DFT results

Crystal; Case; Method; Remark; ¹⁷O C_Q [MHz]
amorphous gallium zinc oxide with an atomic Ga:Zn ratio of 2:1; O atom (bonded to 2 Ga and 1 Zn at 1.80 to 2.07 Å), no defects, quench #4; r²SCAN with semicore states; "such values missed their lab check; a learned potential made the glass"; 4.26